r2SCAN+D3(BJ) gives GaGeS3 [P-31m, trigonal] a volume of 21 Å³ per atom.
DFT (PBEsol) gives K2PdO2 [Cmc21] (remark: doubtful) an electron effective mass of 2.02 electron masses.
EAM (force field) gives Mo3Zr [Fm-3m, cubic] a volume of 17 Å³ per atom.
r2SCAN+D3(BJ) predicts that C10H8N2S [P-1, triclinic] (at a pressure of 3 GPa) (remark: without LO-TO splitting) has a highest zone-center phonon of 3259 cm⁻¹.
DFT (PBEsol) predicts that RhV [Pmma, orthorhombic] (at the lattice parameters of TaRh) has an elastic Debye temperature of 332.1 K.
PET-OMat-S (machine-learned potential) predicts that NiZn2Cu3Na3O6 [P31m, trigonal] (remark: without LO-TO splitting) has a highest zone-center phonon of 466 cm⁻¹.
DFT (PBEsol) predicts that GaCdTiMg [Pmmm, orthorhombic] ((010) in-plane biaxial strain of -0.5%) has a density of states within about 0.2 eV of the Fermi level of 0.480 states/eV per atom, a mean Fermi velocity of 4.239 10⁵ m/s, an energy relative to the unstrained cell of 0.598 meV/atom and a mean in-plane stress, positive in tension of -0.846 GPa.
r2SCAN meta-GGA gives Al2GeS [I-42d] (at 2 GPa) a volume of 21 Å³ per atom.
r2SCAN-L predicts that rutile-type TaO2 ((110) in-plane biaxial strain of -2.4%) has a density of states within about 0.2 eV of the Fermi level of 0.341 states/eV per atom, an energy relative to the unstrained cell of 31.28 meV/atom and a mean in-plane stress, positive in tension of -18.07 GPa.
MS-PBEl predicts that RuBaPF [P4/nmm, tetragonal] (uniaxial [100] strain of +2%) has a density of states within about 0.2 eV of the Fermi level of 0.279 states/eV per atom.
MS1 predicts that BiTlS [C2/m, monoclinic] (remark: doubtful: it includes the strain energy of another functional's geometry) has a formation energy of 0.0 eV per atom.
r2SCAN meta-GGA gives NbBaP2 [R-3m, rhombohedral] a formation energy of -0.9 eV per atom.